Computed values

With r2SCAN+rVV10, we obtain for Pca21-phase ZrO$_{2}$ with Mo on 6.25% and vacancies on 3.12% of the cation sites, the vacancies compensating the dopant charge (stress-free, one quasi-random Zr29Mo2O64 cell, uniform polarization reversal with the polar and spacer layers swapping roles) (remark: the band's highest image may be no saddle; another path to the same state is lower) a cell volume per cation at the saddle point of 36.72 Å^3 and a theoretical band gap (at the transition state) of 2.44 eV.
With scalar-relativistic r2SCAN, we obtain for an isolated Rb⁰–Pb⁰ atom pair (lowest electronic state found) an energy of the second-lowest electron configuration found relative to the lowest at r = 1.6 Å of 0.92 eV, an energy of the second-lowest electron configuration found relative to the lowest at r = 1.8 Å of 0.78 eV, an energy of the second-lowest electron configuration found relative to the lowest at r = 2 Å of 0.58 eV, an energy of the second-lowest electron configuration found relative to the lowest at r = 2.2 Å of 0.20 eV, an energy of the second-lowest electron configuration found relative to the lowest at r = 2.4 Å of 0.28 eV and an energy of the second-lowest electron configuration found relative to the lowest at r = 2.6 Å of 0.71 eV.
With HISS, we obtain for O vacancy with added N near the amorphous HfO$_{2}$/amorphous In$_{3}$GaZn$_{2}$O$_{8}$ interface (0.1 Å into the amorphous HfO2 from interface 1) (remark: one site in one model; the same calculation in HSE06 missed its lab check) a defect level (+1/-1) above E$_{V}$ of a-In$_{3}$GaZn$_{2}$O$_{8}$ of 2.33 eV.
Calculations on an O atom (neighbours Ga at 1.82 Å (which has 4 O), In at 2.08 Å (4 O), In at 2.18 Å (6 O); 2.75 Å from the defect) at an O vacancy (charge +1; the missing O was bonded to 1 In, 1 Ga and 1 Zn; nearest metals In at 1.8 Å, Zn at 2.1 Å, Ga at 2.8 Å, In at 3.0 Å and Ga at 3.3 Å) in a-InGaZnO$_{4}$ (low density, 5.24 g/cc) with HSE06 on r2SCAN geometries (remark: a learned potential made the glass; this form is never the stable one in HSE06) yield a l = 0 component of the spin population in the atom's PAW augmentation sphere of 0.006 electrons and a p component of the local spin magnetization in the PAW sphere of 0.059 electrons.
With r2SCAN with HSE06 band edges, we obtain for Al-site Ag in CuAu-ordered GaAlAs$_{2}$ (P$\bar{4}$m2, no. 115) (an ordered alloy, in the growth that favours it most, with chemical potentials relative to the elements of 0 eV for Ag and -1.25 eV for Al) (remark: not checked against measurements) a defect formation energy of the 0 charge state for E$_{F}$ at the valence band edge of 2.07 eV, a defect formation energy of the -1 charge state for E$_{F}$ at the valence band edge of 2.44 eV, a defect formation energy of the -2 charge state for E$_{F}$ at the valence band edge of 3.37 eV and a formation energy for E$_{F}$ in the middle of the band gap of 1.52 eV.
With RPBE//rev-vdW-DF2, we obtain for MoCp(CO)2(NO) adsorbed on Mo(321) precovered with 1.8 (Cp) per nm² (1.67 nm² cell) (remark: the same calculation in rev-vdW-DF2 missed its lab check on clean surfaces; an adsorbed state may be short-lived; it may split as it lands) a change in adsorption energy relative to the clean surface (positive = weaker binding) of 1.11 eV.
With RPBE//rev-vdW-DF2, we obtain for the reaction Cu(dmap)2* → Cu(CH3N(CH3)CH2CH(CH2)O)(dmap)* + H* on Al-terminated θ-CuAl2(001) precovered with 1.6 dmap per nm² (1.83 nm² cell, dmap: 1-dimethylamino-2-propoxide) (remark: the surface itself rearranges; the layer rearranges into a higher form than its reference, and a lower one may exist; a lower path, on which other bonds change too, may exist) an apparent activation energy relative to the gas-phase reactant of 2.25 eV.
Calculations on HCOO(ads) → CO$_{2}$(ads) + H(ads) on Rh(111) at a CO precoverage of 6.0 nm⁻² (1.01 nm² cell) with harmonic transition-state theory on rev-vdW-DF2 (remark: this method missed its lab check on clean surfaces' barriers; the barrier may be too high, as the path starts above the reactants' lowest state) yield a lg(k$_{fwd}$/s⁻¹) at 200 °C of 2.0, a lg(k$_{fwd}$/s⁻¹) at 300 °C of 4.1, a lg(k$_{fwd}$/s⁻¹) at 400 °C of 5.6 and a base-10 logarithm of the per-site reverse rate constant in s⁻¹ at 300 °C and unit coverages of 1.7.
With scalar-relativistic Hartree-Fock, we obtain for an isolated Au⁰–Pb⁰ atom pair (lowest electronic state found, relative to the separate atoms) (remark: not checked against measurements) a two-body interaction energy at 0.45 Å separation of 8380.9 eV, a two-body interaction energy at 0.5 Å separation of 5844.8 eV, a two-body interaction energy at 0.6 Å separation of 3096.2 eV, a two-body interaction energy at 0.7 Å separation of 1764.0 eV, a two-body interaction energy at 0.8 Å separation of 1047.0 eV and a two-body interaction energy at 0.9 Å separation of 643.5 eV.
Calculations on the gas-phase dissociation SiH(vinyl) → Si(vinyl) + H with B2GP-PLYP-D3(BJ)//ωB97X-D3(BJ) (remark: not checked against measurements) yield a D_0 of 3.17 eV.
With GGA-PBEsol, we obtain for Ta-site P impurity at the edge dislocation (b = 1/2⟨111⟩) in Ta (Im$\bar{3}$m, no. 229) (Burgers vector 1/2⟨111⟩, line along ⟨112⟩, glide plane (110), one defect per 8.0 Å of line) a distance between P and its closest neighboring atom at the core of 2.46 Å, a Löwdin atomic charge of P at the dislocation core of -0.08 e, a distance of the lowest-energy site from the dislocation core centre of 1.2 Å and an excess Voronoi volume of its most stable site in the clean dislocation core of -3.2 %.
With PBE0-D3(BJ), we obtain for the gas-phase reaction PBr3 → PBr2 + Br an enthalpy of bond dissociation at 298 K of 249.3 kJ mol⁻¹ and a reaction entropy change at 298 K, 1 bar of 139 J/(mol K).
Calculations on dissociative electron attachment to gas-phase MgI(OH) yielding I⁻ and Mg(OH) with PBE0-D3(BJ)//ωB97X-D3(BJ) (remark: not checked against measurements) yield an E$_{th}$ (thermochemical, 0 K) of 0.42 eV.
With ωB97M(2)//PBE0-D3(BJ), we obtain for the gas-phase reaction Sc(tfac)3 → Sc(tfac)2 + tfac (tfac: trifluoroacetylacetonato) (remark: not checked against measurements; the functionals disagree widely) an enthalpy of bond dissociation at 298 K of 489.6 kJ mol⁻¹.
Calculations on HfO$_{2}$ (polar orthorhombic, No. 29) doped with La and W on 6.25% and 3.12% of the cation sites respectively (stress-free, one quasi-random Hf29La2WO64 cell, uniform polarization reversal with oxygen crossing the cation planes, through Pbcm) with r²SCAN (remark: not checked against measurements) yield a ferroelectric switching barrier of 166.0 meV per formula unit, an energy of the switched state relative to the initial state, with the dopant sites unchanged of 3.4 meV per formula unit and a P$_{s}$ = ΔP/2 along the c axis of 69.8 μC/cm².
With LAK on r2SCAN geometries, we obtain for an H atom (neighbours Ga at 1.57 Å (which has 3 O); nearest O at 2.54 and 2.74 Å) at interstitial H (charge -1; as H on metal; nearest metals Ga at 1.6 Å, Ga at 2.4 Å, Zn at 2.4 Å, Ga at 2.8 Å and Zn at 2.9 Å) in amorphous In-Ga-Zn oxide (In:Ga:Zn = 1:3:2) (remark: such values missed their lab check, which had only other elements; a learned potential made the glass; usually not the lowest form at this charge; includes a lasting rearrangement of the glass) a NQCC C_Q for ²H of 0.073 MHz and an electric-field-gradient (EFG) asymmetry η of 0.06.
With RPBE, we obtain for a 4-atom Cu cluster on bare NiAl(110) (unreacted with the surface) (remark: the same calculation in r2SCAN+rVV10 missed its lab check) an energy of the heaped or upright form less the flat-lying form of 0.31 eV.
Calculations on aqueous H$_{2}$O$_{2}$ oxidation of the Ge–H bond in the SiGe model cluster Ge(SiH$_{3}$)$_{2}$(OH)–H (3 further explicit waters, etchant at 1 mol/L, one-step oxidation) with ωB97M-V/SMD//B3LYP-D4 (remark: this method missed its lab check) yield a ΔE$_{el}$(separated reactants → reactant complex) of -34.1 kJ mol⁻¹ and a ΔE$_{elec}$ of the product complex vs. separated reactants of -423.2 kJ mol⁻¹.
With B2GP-PLYP-D3(BJ)//ωB97X-D3(BJ), we obtain for the gas-phase dissociative electron attachment e⁻ + BH2(NHtBu) → BH(NHtBu) + H⁻ (remark: not checked against measurements) an E$_{th}$ (thermochemical, 0 K) of 3.90 eV.
Calculations on Ti(NMe2)4 adsorbed on θ-TaN(0001), with a full layer of NH in the places of the next N (coverage 1.12 per nm², intact) with vdW-DF2 (remark: not checked against measurements; an idealized termination) yield an adsorption energy E$_{ads}$ (negative = exothermic) of -0.79 eV.
Calculations on ruthenium interstitial in amorphous HfO$_{2}$ (charge 0, mean over cells) with r²SCAN (remark: not checked against measurements; a learned potential made the glass; a lower path may be missing) yield an energy barrier to migrate 10 Å from the most stable site of 3.17 eV.
With scalar-relativistic CCSD(T), we obtain for an isolated Cr⁰–Pd⁰ atom pair (lowest electronic state found, relative to the separate atoms) (remark: not checked against measurements) a two-body interaction energy at 1.3 Å separation of 26.74 eV, a two-body interaction energy at 1.4 Å separation of 16.46 eV, a two-body interaction energy at 2 Å separation of -0.879 eV and a two-body interaction energy at 2.2 Å separation of -1.311 eV.
Calculations on the reaction Si-C + NH3 → Si-NH2 + H-C of one molecule with one Si-C bond in amorphous hydrogenated silicon carbide (a-SiC:H) containing 42 at.% hydrogen (Si$_{40}$C$_{44}$H$_{60}$ model) (at one 1.91 Å bond picked for a low transition state and for a low product, with the attacked Si bonded to 1 H and 3 C, and the leaving C to 1 H and 3 Si at angles of 101°, 103° and 131° to the bond, at the transition state) with r2SCAN+rVV10 (remark: the glass is a bond-switching model) yield a magnitude of the imaginary frequency with all other glass atoms fixed of 173 cm-1, a distance between the attacked Si and the leaving C of 2.89 Å, a distance between the attacked Si and the N of the molecule of 1.94 Å, a distance between the N of the molecule and the transferred H of 1.03 Å and a r(leaving C···transferred H) of 2.21 Å.
With HSE06 on r2SCAN+rVV10 geometries, we obtain for Ce-doped t-HfO$_{2}$ (P42/nmc, 6.25% Ce on cation sites) (clamped to the polar phase's (001) plane at -3% biaxial strain, in its own lowest orientation, one quasi-random Hf30Ce2O64 cell) (remark: not checked against measurements) a theoretical band gap (counting any defect levels) of 4.28 eV.